First-principles data

Q: What does PBE give for CaHf(BO3)2 in Pmn2_1, orthorhombic?
A: The ΔH_f is -2.8 eV/atom.

Q: What does r2SCAN give for TaVMoOs in F-43m, cubic?
A: The ΔH_f is -0.4 eV/atom.

Task: estimate the r2SCAN result for NbReCl6 in Fm-3m, cubic.
Answer: ΔH_f -0.8 eV/atom

Task: estimate the r2SCAN result for Cs2Rb2Al3F13 in P4/mmm, tetragonal.
Answer: ΔH_f -3.6 eV/atom

Task: estimate the HSE06 result for CuInTe2 in I-42d, tetragonal.
Answer: ΔH_f -0.4 eV/atom
When CuInTe2 (I-42d) is measured, the formation enthalpy is -107.1 kJ/mol.

Q: What does r2SCAN+D4 give for Li2Mo3Te7I6 in P3?
A: The ΔH_f is -0.4 eV/atom.

Task: estimate the r2SCAN+D4 result for (SCl2F)(BF4) in Cm.
Answer: ΔH_f -1.9 eV/atom

Q: What does r2SCAN+U give for Sr2CrO3 in Cmcm, orthorhombic?
A: The ΔH_f is -2.7 eV/atom.